According to r2SCAN on r2SCAN+rVV10 geometries, reacted hexafluoroacetylacetone (enol) (split into C5HF6O2 (on In and Zn) and H (on O)) on clean a-InGaZnO4 slab (areal coverage of 0.86 per square nanometer) (remark: one small patch, and a learned potential made the glass; other products may be lower) has a shift of the vacuum level by the adsorbate (relative to the adsorbate-free surface) of -0.44 eV.
At the PBEsol on HSE06 geometries level, a Si dangling bond (backed by three Si) (charge 0; spin moment 1 μB; 0.7 Å into the Si from the Si/SiO2 interface at the channel's lower face; nearest its centre are Si at 0.0 Å, Si at 2.3 Å and Si at 2.3 Å) in a stack of Al2O3/SiO2 bilayer on (001) silicon (remark: atoms' shifts narrowly missed their lab check; one small model of the interface) shows an initial-state O 1s binding-energy shift caused by the defect (one atom 3.7 Å from the defect's centre) of 0.02 eV, an initial-state Si 2p binding-energy shift caused by the defect (one atom 3.7 Å from the defect's centre) of 0.01 eV, an initial-state Si 2p binding-energy shift caused by the defect (one atom 3.8 Å from the defect's centre) of 0.01 eV, an initial-state Si 2p binding-energy shift caused by the defect (one atom 3.9 Å from the defect's centre) of 0.01 eV, an initial-state Si 2p binding-energy shift caused by the defect (mean over 2 atoms 4.0 Å from the defect's centre) of -0.01 eV and an initial-state O 1s binding-energy shift caused by the defect (one atom 4.0 Å from the defect's centre) of 0.01 eV.
At the r²SCAN level, a Mn dopant on a Hf site in hafnium zirconate (space group Pc) (spin-polarized, total moment 4 μB at charge state -1 and 5 μB at charge state -2) (remark: this method missed its lab check) shows a transition level above valence band (-1/-2) of 2.35 eV and a transition level below conduction band (-1/-2) of 2.11 eV.
According to rev-vdW-DF2, dmap adsorbed on Ni/Si-terminated NiSi(111) precovered with 10.4 O per nm² (1.16 nm² cell, dmap: 1-dimethylamino-2-propoxide) (remark: the surface itself rearranges; the layer rearranges into a lower form than its reference; the layer has a lower arrangement that the search missed; the search may have missed a lower arrangement of the layer; may include a further rebuilding of the surface) has a shortest bond from adsorbate O to surface Si of 1.69 Å, a shortest bond from adsorbate O to surface Ni of 2.19 Å, a shortest bond from adsorbate N to surface Si of 2.11 Å, a longest C-C bond length within the adsorbate of 1.53 Å, a C-O bond length within the adsorbate of 1.45 Å and a longest C-N bond length within the adsorbate of 1.50 Å.
According to RPBE//r2SCAN+rVV10, the reaction EtOH → OEt* + H* (by O-H scission; EtOH = ethanol) on clean (001) surface of C54-TiSi2 (simulation cell cross-section 1.57 nm²) (remark: r2SCAN+rVV10 missed its lab check on barriers; the slab has a lower form) has an activation barrier (from the adsorbed state) of 0.55 eV and a transition-state energy (relative to the separated reactants) of 0.05 eV.
According to r²SCAN, a Zn atom (bonded to 4 O; 2.94 Å from the defect) at an O vacancy (charge +2; the missing O was bonded to 1 In and 2 Zn; nearest metals In at 2.3 Å, Zn at 2.6 Å, Zn at 2.9 Å, Zn at 2.9 Å and Zn at 3.1 Å) in amorphous In-Ga-Zn oxide (In:Ga:Zn = 1:3:6) (remark: not checked against measurements; a learned potential made the glass; without the cell's charged background, about 0.2 eV higher per unit of positive charge; with the core hole its sign may differ) has an initial-state Zn 1s binding-energy shift (relative to its element's mean in the defect-free film) of 0.01 eV and an initial-state Zn 1s binding-energy shift (relative to the same atom without the defect) of 0.01 eV.
According to r2SCAN+rVV10//rev-vdW-DF2, the dissociation step *MoO(CH3)Cl → *MoOCl + *CH3 on the (110) facet of Mo (remark: the same calculation in rev-vdW-DF2 missed its lab check; an earlier saddle may be higher) has an activation barrier from the adsorbed reactant of 0.14 eV.
At the HSE06-D3(BJ)//r2SCAN+rVV10 level, the etch step (*O)2SiF(OH) + HCl(g) → (*O)2SiClF + H2O(g) (HCl replacing OH) on OH-terminated a-SiO2, 4.1 OH/nm² (initial first coordination shell of one Si: F at 1.59 Å and O at 1.59, 1.61, 1.63 Å, in-plane cell area 1.45 nm²) (remark: not checked against measurements; one patch of a glass that a learned potential made; one site of one small amorphous model; the reference surface relaxed to a lower form; the surface is metastable, as it has a lower form) shows an adsorption energy before reaction (negative if bound) of -0.35 eV, a reaction energy (from the separated reactants to the separated products) of 0.29 eV, a reaction energy (from the separated reactants to the adsorbed products, before desorption) of -0.22 eV and a desorption energy of the gaseous product of 0.51 eV.
According to HSE06-D3//r2SCAN+rVV10, the H2S/α-Al2O3(1-102) adsorption system, bare surface (associative (non-dissociative) adsorption at 0.82 nm⁻²) (remark: not checked against measurements; at best metastable, as a reacted form is lower in r2SCAN+rVV10) has an adsorption energy (negative if bound) of -0.89 eV.
According to HSE06, a Hf dopant on an Al site in CuAu-ordered GaAlAs2 (ordered phase of the alloy) (remark: spin-orbit coupling matters here, and is left out; less sure for a partly filled d or f shell; this method missed its lab check) has a transition level above valence band (+1/0) of 1.45 eV and a transition level below conduction band (+1/0) of 0.40 eV.
According to B2GP-PLYP-D3(BJ)//ωB97X-D3(BJ), the electron-attachment-induced fragmentation of vapor-phase GaClI into GaCl⁻ and neutral I (remark: not checked against measurements) has a thermochemical threshold energy at 0 K of 0.78 eV.
According to r²SCAN, Co at the (11-24)[1-100] symmetric tilt grain boundary in hcp Ru (most stable site, one solute atom per 0.65 nm²) has a shortest Co-Ru distance from the solute of 2.31 Å, a Bader charge of the Co solute of 0.18 e, a Hirshfeld magnetic moment of the Co solute of 1.63 μB and a Voronoi volume of the Co solute of 13.5 Å³.